## interstitial H in amorphous Ga-Zn oxide (Ga:Zn = 1:1), mean over 11 sites with 1 Ga + 1 Zn around the hydroxyl's O
HSE results
remark: a learned potential made the glass; not checked against measurements
minimum activation energy for a single proton jump to another O, charge state +1: 0.77 eV